DFT results

scalar-relativistic r2SCAN gives an isolated pair of neutral S and Rh atoms (lowest electronic state found, head-on collision, by centre-of-mass energy) (remark: not checked against measurements) a distance of closest approach at 1000 eV of 0.547 Å and a distance of closest approach at 3000 eV of 0.3746 Å.

r2SCAN+rVV10//rev-vdW-DF2 predicts that the reaction Ru(C6H6)(chd)* → Ru(cyclo[CCHCHCHCHCH])(chd)* + H* on Ru(0001) precovered with 3.8 CO per nm² (1.59 nm² cell, chd: 1,3-cyclohexadiene) (remark: the same calculation in rev-vdW-DF2 missed its lab check on clean surfaces' barriers; any barrier to entering the layer is left out) has a transition-state energy referenced to the vapor-phase reactant of -1.40 eV.

ωB97M-V//ωB97X-D3(BJ) predicts that the gas-phase dissociation HCS⁺ → CS + H⁺ (remark: not checked against measurements) has a reaction energy for dissociation at 0 K of 8.02 eV.

r2SCAN predicts that a H interstitial defect next to a vacancy on the In sublattice in zinc-blende indium phosphide (charge -2, C3v symmetry, local vibrational mode: the highest of 3, mainly a stretch of P-H) has a Δω$_{harm}$ (H→D at the defect) of -664.0 cm⁻¹ and a harmonic H/D frequency ratio with the defect's H replaced by D of 1.392.

PBEsol + Landauer transport gives Mg at the Σ9 (114)[1-10] symmetric tilt grain boundary in bcc Mo (substituting for Mo, 1.19 solute atoms per nm²) (remark: the same calculation in r2SCAN missed its lab check on pure metals' clean boundaries; may not be converged) an increase in resistance-area product over the clean boundary of 0.013 fΩ m², an area-specific resistance of 0.852 fΩ m², a mean electron reflectance of 52.0 % and an area-normalized Landauer conductance of 0.6097 ×10¹⁵ S/m².

PBE0-D3(BJ)//ωB97X-D3(BJ) predicts that the gas-phase EI fragmentation AsHF + e⁻ → [AsF]⁺ + H + 2e⁻ (remark: not checked against measurements) has a thermochemical threshold E$_{th}$(0 K) of 12.12 eV.

ωB97X-D3(BJ) predicts that gaseous IrMe2⁻ (singlet, anion of: dimethyliridium) (remark: a ground state's spin is unsure) has a zero-point vibrational energy of 1.878 eV.

transition-state theory on rev-vdW-DF2//r2SCAN+rVV10 predicts that the reaction O-AlMe2* + H2O → O-AlMe(OH)* + CH4 (co-reactant's ligand exchange; following O-H* + AlMe3 → O-AlMe2* + CH4; the grafted Al is bonded to one O and one OH of the surface) on amorphous InGaZnO4 with 6.9 OH per nm² (1.16 nm² cell) (remark: r2SCAN+rVV10 missed its lab check on barriers; one patch of a glass that a learned potential made; other bonds change too; the barrier may be largely the molecule's release from another site) has a log10 of the reaction rate per free site in s⁻¹ from the gas at 1 Torr and 100 °C of 0.5, a log10 of the reaction rate per free site in s⁻¹ from the gas at 1 Torr and 200 °C of 0.6, a log10 of the reaction rate per free site in s⁻¹ from the gas at 1 Torr and 300 °C of 0.7, a log10 of the reaction rate per free site in s⁻¹ from the gas at 1 Torr and 400 °C of 0.8, a log10 of the rate coefficient in s⁻¹ for crossing the barrier out of the adsorbed state at 100 °C of 2.3 and a log10 of the rate coefficient in s⁻¹ for crossing the barrier out of the adsorbed state at 200 °C of 4.4.

transition-state theory on rev-vdW-DF2//r2SCAN+rVV10 gives the reaction Ru(tmm)(CO)3 → Ru(tmm)(CO)2* + CO* (Ru(tmm)(CO)3 = tricarbonyl(trimethylenemethane)ruthenium) at a full inhibitor layer of iodoethane (bound by EtI → C2H5* + I*; 2.7 per nm²) on clean copper (111) surface (1.48 nm² surface unit cell, gas-phase pressure of 10 Pa) (remark: not checked against measurements; from a constrained structure, not a true saddle; the product can fall back, so it assumes a further step that takes 1 s; with estimated vibrations) a log₁₀ of the net reaction rate per surface site (s⁻¹) at 150 °C, side reactions ignored of -16.8, a log₁₀ of the net reaction rate per surface site (s⁻¹) at 250 °C, side reactions ignored of -16.1 and a log₁₀ of the net reaction rate per surface site (s⁻¹) at 350 °C, side reactions ignored of -15.6.

r2SCAN+rVV10 gives the reaction O-GaMe2* + NH2 → O-GaMe(CH2)* + NH3 (hydrogen abstraction by a radical; following O-H* + GaMe3 → O-GaMe2* + CH4; the grafted Ga is bonded to one O and one OH of the surface) on α-cristobalite SiO$_{2}$(101) with a single-silanol density of 4.9 nm⁻² (in-plane supercell area of 1.63 nm²) an E$_{HOMO}$ − E$_{vac}$ of the slab after the reaction step with any gaseous product removed of -5.97 eV, an E$_{LUMO}$ of the reacted slab vs. vacuum (any gas-phase product removed) of -2.85 eV and a post-step minus pre-step surface dipole moment per cell (outward positive, any released gas excluded) of -0.01 e Å.

r2SCAN predicts that As at the Hf position in baddeleyite-type hafnia (spin magnetic moments of 1 and 0 μB in charge states 0 and -1, respectively) (remark: one charge is never the lowest (negative U); such values missed their lab check) has a lattice relaxation energy in charge state 0, starting from the relaxed structure of charge state -1 of 0.86 eV, a HR factor, q = 0, starting at the q = -1 geometry of 19, an effective phonon energy ħΩ in charge state 0, along the 0/-1 configuration coordinate of 36 meV, a lattice relaxation energy in charge state -1, starting from the relaxed structure of charge state 0 of 1.06 eV, a HR factor, q = -1, starting at the q = 0 geometry of 24 and an effective phonon energy ħΩ in charge state -1, along the 0/-1 configuration coordinate of 38 meV.

rev-vdW-DF2 predicts that Si substitutional at the Ga site of freestanding single-layer GaS (remark: not checked against measurements) has a formation energy when neutral (from diamond-structure Si and solid Ga) of 1.86 eV.

B2GP-PLYP-D3(BJ)//ωB97X-D3(BJ) gives the EI fragmentation FeI$_{2}$(CO)$_{2}$ + e⁻ → [CO]⁺ + FeI$_{2}$(CO) + 2e⁻ (gas phase) (remark: not checked against measurements; a ground state's spin is unsure) a thermochemical threshold E$_{th}$(0 K) of 14.63 eV.

r2SCAN on r2SCAN+rVV10 geometries predicts that a surface Ir atom (bonded to 9 Ir, and to Cl of the adsorbate; 1.2 Å below the adsorbate-free surface's top heavy atom) beside intact adsorbed Si2Cl6 on Ir(111), with a quarter layer of O in fcc hollows (2×2) (coverage 0.98 per nm²) (remark: at best metastable, as a reacted form is lower) has a net Bader charge of the iridium atom in the ground state of 0.01 e and a final-state Bader charge of Ir, including the core-hole charge of -0.15 e.

LDA predicts that a parallel two-layer stack with InSe (AbbA sites) below and CdBr$_{2}$ (CaB sites) above (stacking written from the bottom layer up, anion sites capitalized, lattice mismatch fully accommodated by strain) (remark: not checked against measurements) has an E$_{v}$ vs. top-surface vacuum level of -6.051 eV and a conduction band edge with respect to the vacuum level above the slab of -4.464 eV.

scalar-relativistic PBE0 gives a neutral Nb atom interacting with a neutral Mo atom in vacuum (zero of energy at infinitely separated atoms, lowest electronic state obtained) (remark: not checked against measurements) an interaction energy at a separation of 0.3 Å of 10337.3 eV, an interaction energy at a separation of 0.35 Å of 7005.4 eV, an interaction energy at a separation of 0.4 Å of 4989.5 eV, an interaction energy at a separation of 0.45 Å of 3501.2 eV, an interaction energy at a separation of 0.5 Å of 2512.2 eV and an interaction energy at a separation of 0.6 Å of 1405.3 eV.

a collision-limit estimate on ωB97M-V//PBE0-D3(BJ) gives the gas-phase reaction TaO(OH)3 → TaO(OH)2 + OH (remark: not checked against measurements) an upper bound on log10(k∞/s⁻¹) at 200 °C of -39.3, an upper bound on log10(k∞/s⁻¹) at 300 °C of -29.2 and an upper bound on log10(k∞/s⁻¹) at 400 °C of -22.2.

HSE06 gives charge-compensated Sb-doped tetragonal ZrO$_{2}$ (P42/nmc) with Sb on 18.8% of cation sites and vacancies on 4.69% of O sites (fully relaxed, single Zr$_{26}$Sb$_{6}$O$_{61}$ SQS) (remark: the same calculation in r2SCAN+rVV10 missed its lab check; the tetragonal cell is distorted, and is tetragonal only on average) an ε$_{r}$^S (static, mean) of 30.5, a minimum principal value of the static relative permittivity tensor at fixed strain of 24.1, an intermediate principal clamped static permittivity ε^S of 32.4 and a largest principal low-frequency dielectric constant, clamped (fixed strain) of 35.1.

LAK on r2SCAN geometries predicts that GaN:Ge (P6₃mc) with [Ge] = 6.1×10²⁰ cm⁻³ (1.39% of N sites) (periodic charge-neutral doping, pristine r2SCAN lattice constants, SOC not included) (remark: not checked against measurements) has a band velocity relative to the undoped band's (corrected for the array's band folding, valence band, at the level that one hole per dopant would reach) of 0.97, an unfolded valence-band spectral weight retained at the filling level for one hole per dopant atom of 68 %, a share of the band on Ge (valence band, at the level that one hole per dopant would reach) of 0.2 % and a share of the band on the replaced atom before doping (valence band, at the level that one hole per dopant would reach) of 1.1 %.

transition-state theory on rev-vdW-DF2//r2SCAN+rVV10 (no better than guessing on published processes) predicts that the initial uptake of (tert-butylimido)tris(dimethylamido)tantalum after the inhibitor aniline (100 Pa; a full layer wherever it stays) on bare Ru(0001) versus amorphous SiO2 with 4.1 OH per nm² (precursor at 10 Pa) (remark: this method missed its lab check on sticking probabilities; first steps on ideal surfaces, not a film's selectivity; one patch of a glass that a learned potential made; the slab has a lower form; this approach missed its lab check on selectivity; uptake on Ru(0001) is rough) has a log10[uptake rate on Ru(0001) / uptake rate on SiO$_{2}$] at 150 °C of -7.1, a log10[uptake rate on Ru(0001) / uptake rate on SiO$_{2}$] at 250 °C of -7.9 and a log10[uptake rate on Ru(0001) / uptake rate on SiO$_{2}$] at 350 °C of -8.2.

transition-state theory on optB88-vdW//r2SCAN+rVV10 predicts that the reaction Ru(tmm)(CO)3 → C7H5O3Ru* + H* (by C-H scission; Ru(tmm)(CO)3 = tricarbonyl(trimethylenemethane)ruthenium) at a full inhibitor layer of 3-hexyne (bound by hexyne → C6H9* + ½ H2; 3.4 per nm²), less one molecule per cell, on clean cobalt (0001) surface (1.47 nm² surface unit cell, gas-phase pressure of 10 Pa) (remark: not checked against measurements; an unconfirmed saddle; assumes that the H is carried off; the reference layer relaxed to a lower form; with estimated vibrations) has a log₁₀ of the net reaction rate per surface site (s⁻¹) at 150 °C, side reactions ignored of -0.2, a log₁₀ of the net reaction rate per surface site (s⁻¹) at 250 °C, side reactions ignored of -0.5 and a log₁₀ of the net reaction rate per surface site (s⁻¹) at 350 °C, side reactions ignored of -0.6.

ωB97M-V//ωB97X-D3(BJ) gives the process NbF$_{5}$(C$_{2}$H$_{4}$)(g) + e⁻ → NbF$_{4}$(C$_{2}$H$_{4}$)(g) + F⁺(g) + 2e⁻ (remark: not checked against measurements) a thermochemical threshold E$_{th}$(0 K) of 22.53 eV.

transition-state theory on PBE0-D3(BJ) predicts that the gas-phase reaction Li(iPr-amd) + H2O → Li(OH) + HiPr-amd (iPr-amd: N,N'-diisopropylacetamidinato) (remark: not checked against measurements; the saddle lies below the separated products; the reactants first form a complex; the barrier from the reactants' complex may be much higher) has a log10 of the pseudo-first-order rate constant in s⁻¹ at 100 Pa of co-reactant and 200 °C of 3.2, a log10 of the pseudo-first-order rate constant in s⁻¹ at 100 Pa of co-reactant and 300 °C of 4.0 and a log10 of the pseudo-first-order rate constant in s⁻¹ at 100 Pa of co-reactant and 400 °C of 4.5.

r2SCAN predicts that CsCl-type NiAl(110) with an ordered adlayer of one H atom per primitive surface cell (primitive 2D unit cell of the surface) (remark: the layer's order was imposed) has a mean Ni-H bond length at the interface with the substrate, added-atom bonds only of 1.71 Å.